DFT results

Within r2SCAN+rVV10, a W atom (in Cl3W; bonded to 3 Cl, and to 4 Si of the surface) of reacted WCl5 (split into Cl3W (on Si) and 2 × Cl (on Si)) on p(2×2) asymmetric-dimer reconstruction of clean Si(100) (θ = 0.85 nm⁻²) (remark: other products may be lower) is found to have a shortest W–Cl bond of 2.25 Å, a longest W–Cl bond of 2.50 Å, a minimum W–Si bond distance to the substrate of 2.57 Å, a d_max(W–Si) to the surface of 2.98 Å and a height along the surface normal, measured from the adsorbate-free slab's topmost heavy atom of 1.4 Å.